| formula | case | method | remark | shortest bond length Zr-O [Å] | longest bond length Zr-O [Å] | bond length Zr-O (to the adsorbate) [Å] |
|---|---|---|---|---|---|---|
| clean monoclinic ZrO2(-111) slab | surface Zr atom (bonded to 6 O, and to O of the adsorbate; 1.3 Å below the adsorbate-free surface's top heavy atom) beside intact adsorbed EtCOOH, adsorbate coverage of 0.75 per nm² | r2SCAN+rVV10 | at best metastable, as a reacted form is lower; a bond of the surface opens | 2.04 | 2.21 | 2.24 |